1. CsAg<sub>2</sub>I<sub>3</sub> in Cmcm, orthorhombic, Cu<sub>i</sub> (q = 0), 24 atoms per supercell: PBEsol largest displacement of a host atom 1.441 Å
2. Nb2W3C2N3 in P3m1, O substituting for C (site 2 of 2), 1 in 8: PBEsol lattice parameter along the a axis 2.908 Å, lattice parameter c 14.27 Å, mean dopant-site bond length (CN = 6) 2.239 Å, ΔV/V (per-atom volumes) -0.079 %
3. S(001) surface in Pm-3m, cubic, 20.3 Å thin film: PBEsol (remark: doubtful: the cells may differ in a second way, such as a distortion that only some of them made, so their differences needn't come from the stated change) E<sub>surf</sub> 0.12 J/m^2
4. ordered CdS<sub>0.5</sub>Se<sub>0.5</sub> in P3m1, trigonal, v<sub>S</sub> (q = 0) (site 3 of 3), 36 atoms per supercell: r2SCAN mean outward relaxation of the nearest neighbours around the defect -0.372 Å, largest displacement of a host atom 0.829 Å
5. La<sub>2</sub>YLuO<sub>6</sub> in Cm, monoclinic: MACE-MPA-0 (machine-learned potential) heat of formation -3.61 eV atom⁻¹
6. Mo4GaS8 in F-43m: HSE03 calculated electronic band gap 0.00 eV
7. TiCrC<sub>2</sub> in R-3m, rhombohedral, N<sub>i</sub> (q = 0), 28 atoms per supercell: rSCAN average DOS within approximately ±0.4 eV of the Fermi level 0.424 states/eV per atom, electron spin polarization in an energy window around E<sub>F</sub> 41.19 %, net μ<sub>spin</sub> per cell 10.76 μ_B, maximum local spin moment 1.961 μ_B
8. gamma-Ge<sub>3</sub>N<sub>4</sub>: HSE06 calculated largest eigenvalue gap in the neighborhood of the Fermi level 3.232 eV, calculated occupied-unoccupied gap 3.232 eV